First-principles data

r²SCAN + T-matrix and Boltzmann transport predicts that a Zr substitutional on C in 4H-SiC (4H, C(k) site, charge state +1, 1 unpaired electron, off-center Zr, free-carrier scattering neglected, defect concentration 1×10²⁰ cm⁻³, directionally averaged) (remark: this method missed its lab check on dopants that give free carriers; the defect's scattering is probably a little low; leaves out scattering by the defect's spin or reorientation) has a relative decrease in lattice thermal conductivity κ$_{L}$ at room temperature of 69 % and a thermal resistivity increment ΔW (300 K) of 5.1 m K/kW.

HSE06 (partly with r²SCAN force constants) + T-matrix and Boltzmann transport gives the Fe interstitial in AlN (neutral defect with 2 unpaired electrons, concentration 1 × 10²⁰ cm⁻³, directionally averaged) (remark: the same calculation in r2SCAN missed its lab check; leaves out scattering by the defect's spin or reorientation) a relative decrease in lattice thermal conductivity κ$_{L}$ at room temperature of 58 % and a thermal resistivity increment ΔW (300 K) of 4.1 m K/kW.

HSE06 (partly with r²SCAN force constants) + T-matrix and Boltzmann transport gives Cl on C's site in C (Fd-3m) (charge +2, 1 unpaired electron, no free-carrier scattering, 1e20 defects/cm³) (remark: the same calculation in r2SCAN missed its lab check on dopants that give free carriers; leaves out scattering by the defect's spin or reorientation; from a small supercell, whose images affect the defect strongly; the force constants are rough) a relative decrease in lattice thermal conductivity κ$_{L}$ at room temperature of 77 % and a thermal resistivity increment ΔW (300 K) of 1.3 m K/kW.

HSE06 (partly with r²SCAN force constants) + T-matrix and Boltzmann transport gives a B substitutional on Mg in MgO (neutral charge state, spin S = 1/2, off-site relaxation of boron, concentration 1x10^20 cm^-3) (remark: the same calculation in r2SCAN missed its lab check; leaves out scattering by the defect's spin or reorientation) a relative decrease in lattice thermal conductivity κ$_{L}$ at room temperature of 26 % and a thermal resistivity increment ΔW (300 K) of 6.3 m K/kW.